First-principles data

formula  symmetry  system  theory  remark  highest phonon wavenumber at q = 0 (without LO–TO splitting) [cm⁻¹]
FeB  P-6m2  +2.25% biaxial strain in the (11-20) plane, other dimensions held  PBEsol  without LO-TO splitting  598